At the PBEsol on HSE06 geometries level, the model's only O atom bonded to four Hf and one La in the amorphous HfO2 in a stack of bilayer of a-La2O3 on top of a-HfO2 (remark: atoms' shifts narrowly missed their lab check; one small model of the interface; includes this model's interface dipole) shows an initial-state O 1s binding-energy shift (relative to the mean line inside the amorphous La2O3) of 1.46 eV. According to r2SCAN, an O atom (bonded to 1 In, 1 Ga and 1 Zn; 3.38 Å from the defect) at interstitial H (charge -1; as a hydroxyl; nearest metals Ga at 2.3 Å, Zn at 2.4 Å, In at 2.6 Å, Zn at 2.9 Å and In at 3.0 Å) in InGaZnO4 in a low-density amorphous state at 4.75 g/cm³ (remark: not checked against measurements; a learned potential made the glass; metals trap two of the electrons, and in HSE06 such forms are almost never as stable as charge +1; without the cell's charged background, about 0.2 eV higher per unit of positive charge; with the core hole its sign may differ) has an initial-state O 1s binding-energy shift (relative to its element's mean in the defect-free film) of -0.12 eV and an initial-state O 1s binding-energy shift (relative to the same atom without the defect) of -0.27 eV. At the r2SCAN level, an O atom (bonded to 1 In, 1 Ga and 1 Zn; 2.75 Å from the defect) at an O vacancy holding one H (charge +1; as H on metal; the missing O was bonded to 2 In and 1 Ga; nearest metals In at 2.0 Å, In at 2.1 Å, Ga at 3.0 Å, In at 3.3 Å and Zn at 3.3 Å) in a-In–Ga–Zn–O with cation ratio In:Ga:Zn = 1:2:1 (remark: not checked against measurements; a learned potential made the glass; without the cell's charged background, about 0.2 eV higher per unit of positive charge; with the core hole its sign may differ) shows an initial-state O 1s binding-energy shift (relative to its element's mean in the defect-free film) of -0.32 eV and an initial-state O 1s binding-energy shift (relative to the same atom without the defect) of 0.12 eV. At the r2SCAN level, an O atom (bonded to 3 In and 1 Zn; 2.81 Å from the defect) at interstitial H (charge +1; as a hydroxyl; nearest metals Zn at 2.5 Å, In at 2.7 Å, In at 2.8 Å, In at 3.2 Å and In at 3.2 Å) in a-In–Ga–Zn–O with cation ratio In:Ga:Zn = 2:1:1 (remark: not checked against measurements; a learned potential made the glass; without the cell's charged background, about 0.2 eV higher per unit of positive charge; with the core hole its sign may differ) shows an initial-state O 1s binding-energy shift (relative to its element's mean in the defect-free film) of 0.28 eV and an initial-state O 1s binding-energy shift (relative to the same atom without the defect) of 0.00 eV. At the r2SCAN level, an O atom (bonded to 3 In; 3.03 Å from the defect) at interstitial H (charge -1; as H on metal; nearest metals In at 1.9 Å, In at 2.0 Å, In at 2.9 Å, In at 3.0 Å and In at 3.2 Å) in amorphous In2O3 (remark: not checked against measurements; a learned potential made the glass; usually not the lowest form at this charge; without the cell's charged background, about 0.2 eV higher per unit of positive charge; with the core hole its sign may differ) shows an initial-state O 1s binding-energy shift (relative to its element's mean in the defect-free film) of 0.03 eV and an initial-state O 1s binding-energy shift (relative to the same atom without the defect) of 0.00 eV. At the r2SCAN level, an O atom (bonded to 2 In and 2 Zn; 2.84 Å from the defect) at interstitial H (charge +1; as a hydroxyl; nearest metals Zn at 2.5 Å, Zn at 2.6 Å, In at 2.6 Å, In at 2.6 Å and Zn at 2.8 Å) in amorphous oxide of In and Zn in the atomic ratio 1:2 (remark: not checked against measurements; a learned potential made the glass; without the cell's charged background, about 0.2 eV higher per unit of positive charge; with the core hole its sign may differ) shows an initial-state O 1s binding-energy shift (relative to its element's mean in the defect-free film) of 0.23 eV and an initial-state O 1s binding-energy shift (relative to the same atom without the defect) of 0.08 eV. At the r2SCAN level, an O atom (bonded to 1 In and 3 Zn; 2.50 Å from the defect) at an O vacancy (charge +2; the missing O was bonded to 2 In and 1 Zn; nearest metals In at 2.1 Å, In at 2.4 Å, Zn at 2.7 Å, Ga at 3.1 Å and Zn at 3.4 Å) in a-In–Ga–Zn–O with cation ratio In:Ga:Zn = 2:1:2 (remark: not checked against measurements; a learned potential made the glass; without the cell's charged background, about 0.2 eV higher per unit of positive charge; with the core hole its sign may differ) shows an initial-state O 1s binding-energy shift (relative to its element's mean in the defect-free film) of 0.45 eV and an initial-state O 1s binding-energy shift (relative to the same atom without the defect) of 0.53 eV. According to r2SCAN, an O atom (bonded to 3 In and 1 Zn; 2.60 Å from the defect) at an O vacancy holding two H (charge 0; as two H on metals; the missing O was bonded to 4 In and 1 Zn; nearest metals Zn at 1.7 Å, In at 2.4 Å, In at 2.6 Å, In at 2.7 Å and In at 2.7 Å) in amorphous oxide of In and Zn in the atomic ratio 5:1 (remark: not checked against measurements; a learned potential made the glass; with the core hole its sign may differ) has an initial-state O 1s binding-energy shift (relative to its element's mean in the defect-free film) of -0.02 eV and an initial-state O 1s binding-energy shift (relative to the same atom without the defect) of 0.09 eV. According to r2SCAN, an O atom (bonded to 4 Zn; 3.73 Å from the defect) at interstitial H (charge -1; as H on metal; nearest metals Zn at 1.6 Å, Zn at 2.7 Å, Zn at 2.8 Å, Zn at 3.0 Å and Zn at 3.2 Å) in amorphous oxide of Ga and Zn in the atomic ratio 1:5 (remark: not checked against measurements; a learned potential made the glass; usually not the lowest form at this charge; includes a lasting rearrangement of the glass; without the cell's charged background, about 0.2 eV higher per unit of positive charge; with the core hole its sign may differ) has an initial-state O 1s binding-energy shift (relative to its element's mean in the defect-free film) of 0.17 eV and an initial-state O 1s binding-energy shift (relative to the same atom without the defect) of 0.12 eV. At the r2SCAN level, an O atom (bonded to 3 In and 1 Ga; 3.09 Å from the defect) at interstitial H (charge +1; as a hydroxyl; nearest metals In at 2.5 Å, In at 2.6 Å, Zn at 2.8 Å, In at 3.1 Å and Ga at 3.3 Å) in a-In–Ga–Zn–O with cation ratio In:Ga:Zn = 10:1:1 (remark: not checked against measurements; a learned potential made the glass; without the cell's charged background, about 0.2 eV higher per unit of positive charge; with the core hole its sign may differ) shows an initial-state O 1s binding-energy shift (relative to its element's mean in the defect-free film) of 0.46 eV and an initial-state O 1s binding-energy shift (relative to the same atom without the defect) of -0.01 eV. At the r2SCAN level, an O atom (bonded to 2 In, 1 Ga and 1 Zn; 2.80 Å from the defect) at an O vacancy (charge +2; the missing O was bonded to 3 In and 1 Zn; nearest metals Zn at 2.1 Å, In at 2.4 Å, In at 2.7 Å, In at 2.8 Å and Ga at 3.2 Å) in a-In–Ga–Zn–O with cation ratio In:Ga:Zn = 4:1:1 (remark: not checked against measurements; a learned potential made the glass; includes a lasting rearrangement of the glass; without the cell's charged background, about 0.2 eV higher per unit of positive charge; with the core hole its sign may differ) shows an initial-state O 1s binding-energy shift (relative to its element's mean in the defect-free film) of 0.57 eV and an initial-state O 1s binding-energy shift (relative to the same atom without the defect) of 0.36 eV. According to r2SCAN, an O atom (bonded to 1 In and 2 Ga; 3.73 Å from the defect) at interstitial H (charge -1; as a hydroxyl; nearest metals In at 2.6 Å, In at 2.6 Å, In at 2.7 Å, Ga at 2.8 Å and Ga at 2.9 Å) in amorphous In-Ga oxide (In:Ga = 3:1) (remark: not checked against measurements; a learned potential made the glass; it may ionize in a larger cell; metals trap two of the electrons, and in HSE06 such forms are almost never as stable as charge +1; without the cell's charged background, about 0.2 eV higher per unit of positive charge; with the core hole its sign may differ) has an initial-state O 1s binding-energy shift (relative to its element's mean in the defect-free film) of 0.33 eV and an initial-state O 1s binding-energy shift (relative to the same atom without the defect) of 0.00 eV. According to r2SCAN, an O atom (bonded to 1 In and 3 Zn; 3.93 Å from the defect) at an O vacancy (charge +2; the missing O was bonded to 4 In; nearest metals In at 2.2 Å, In at 2.4 Å, In at 2.4 Å, In at 2.4 Å and Zn at 3.6 Å) in a-In–Ga–Zn–O with cation ratio In:Ga:Zn = 5:1:3 (remark: not checked against measurements; a learned potential made the glass; without the cell's charged background, about 0.2 eV higher per unit of positive charge; with the core hole its sign may differ) has an initial-state O 1s binding-energy shift (relative to its element's mean in the defect-free film) of 0.35 eV and an initial-state O 1s binding-energy shift (relative to the same atom without the defect) of 0.14 eV. According to r2SCAN, an O atom (bonded to 4 In; 2.67 Å from the defect) at an O vacancy (charge +2; the missing O was bonded to 2 In and 2 Zn; nearest metals Zn at 1.9 Å, In at 2.2 Å, In at 2.3 Å, Zn at 2.5 Å and In at 3.6 Å) in a-In–Ga–Zn–O with cation ratio In:Ga:Zn = 3:1:2 (remark: not checked against measurements; a learned potential made the glass; without the cell's charged background, about 0.2 eV higher per unit of positive charge; with the core hole its sign may differ) has an initial-state O 1s binding-energy shift (relative to its element's mean in the defect-free film) of 0.20 eV and an initial-state O 1s binding-energy shift (relative to the same atom without the defect) of 0.50 eV. According to r2SCAN, an O atom (bonded to 2 In and 1 Ga; 2.57 Å from the defect) at an O vacancy (charge +2; the missing O was bonded to 1 In and 2 Ga; nearest metals Ga at 2.3 Å, In at 2.3 Å, Ga at 2.8 Å, Ga at 3.2 Å and Ga at 3.2 Å) in a-In–Ga–Zn–O with cation ratio In:Ga:Zn = 1:3:2 (remark: not checked against measurements; a learned potential made the glass; without the cell's charged background, about 0.2 eV higher per unit of positive charge; with the core hole its sign may differ) has an initial-state O 1s binding-energy shift (relative to its element's mean in the defect-free film) of 0.15 eV and an initial-state O 1s binding-energy shift (relative to the same atom without the defect) of 0.09 eV. At the r2SCAN level, an O atom (bonded to 2 In and 1 Zn; 3.39 Å from the defect) at interstitial H (charge -1; as H on metal; nearest metals In at 2.0 Å, In at 2.0 Å, In at 2.3 Å, Zn at 3.0 Å and Zn at 3.0 Å) in amorphous In-Ga-Zn oxide (In:Ga:Zn = 4:2:3) (remark: not checked against measurements; a learned potential made the glass; usually not the lowest form at this charge; includes a lasting rearrangement of the glass; without the cell's charged background, about 0.2 eV higher per unit of positive charge; with the core hole its sign may differ) shows an initial-state O 1s binding-energy shift (relative to its element's mean in the defect-free film) of -0.27 eV and an initial-state O 1s binding-energy shift (relative to the same atom without the defect) of 0.05 eV.